DFT results

formula, case, theory, remark, result
gas-phase reaction Al(C2H5)2(CH3) → AlH(C2H5)(CH3) + C2H4, -, CCSD(T)//PBE0-D3(BJ), the same calculation in ωB97M-V missed its lab check, reaction enthalpy at 298 K 115.0 kJ/mol
bimolecular gas-phase O-transfer step from WO3 + CO to WO2 + CO2, -, PBE0-D3(BJ)//ωB97X-D3(BJ), the same calculation in ωB97M-V missed its lab check on transition metals' reaction enthalpies; spin-contaminated, enthalpy of reaction at 298 K 23.4 kJ/mol
gas-phase formation of SiCl3I and HCl from SiCl4 and HI by protonolysis, -, CCSD(T)//ωB97X-D3(BJ), -, enthalpy of reaction at 298 K 18.4 kJ/mol
gas-phase reaction Al(iPr-amd)Cl2 → Al(iPr-amd)Cl + Cl, "iPr-amd: N,N'-diisopropylacetamidinate", optB88-vdW//PBE0-D3(BJ), not checked against measurements, reaction enthalpy at 298 K 500.0 kJ/mol
the gas-phase reaction AlCpCl2 → AlCpCl + Cl, -, r2SCAN+rVV10//PBE0-D3(BJ), not checked against measurements, reaction enthalpy at 298 K 464.6 kJ/mol
the gas-phase ligand exchange Pt(CH3)2(CO)2 + Si2H6 → PtH(CH3)(CO)2 + CH3SiH2SiH3, -, ωB97M-V//ωB97X-D3(BJ), not checked against measurements, enthalpy of reaction at 298 K -42.7 kJ/mol; Gibbs free energy of reaction at 100 °C and 1 bar -50.0 kJ/mol; Gibbs free energy of reaction at 200 °C and 1 bar -52.0 kJ/mol; Gibbs free energy of reaction at 300 °C and 1 bar -54.1 kJ/mol; Gibbs free energy of reaction at 400 °C and 1 bar -56.2 kJ/mol
the gas-phase reaction Ir(CH2CHCH2)(CO)3 → Ir(CO)3 + CH2CHCH2, -, CCSD(T)//PBE0-D3(BJ), not checked against measurements; the program warned about an electronic state, reaction enthalpy at 298 K 276.8 kJ/mol
gas-phase reaction MoCl5 + Si(OH)(NH2)3 → Mo(OSi(NH2)3)Cl4 + HCl, second reactant: a molecular model of a silanol on nitride; surface modeled: silicon nitride, PW6B95-D3(BJ)//ωB97X-D3(BJ), not checked against measurements, enthalpy of reaction at 298 K -59.9 kJ/mol